First-principles data

| Formula | Case | Method | Remark | Core-level O 1s binding energy (from the vacuum level of the adsorbate-free surface, calibrated to one measured line) [eV] | Core-level O 1s binding-energy shift (relative to the substrate's own line) [eV] | Final-state (screening) part of the O 1s shift (relative to the substrate's own line) [eV] |
|---|---|---|---|---|---|---|
| pristine (-111) facet of m-HfO2 | O atom (bonded to C) of intact adsorbed CO, surface coverage 0.76 nm⁻² | r2SCAN ΔSCF on r2SCAN+rVV10 geometries | its lab check passed, but had no case like this; less sure, as electrons probably drifted into a level that the hole pulls down | 540.75 | 5.27 | 1.52 |